DFT results

ZrAuGa, (11-20) film, about 9 Å thick, with Zn for the outermost Au
functional: SOGGA
work function: 4.51 eV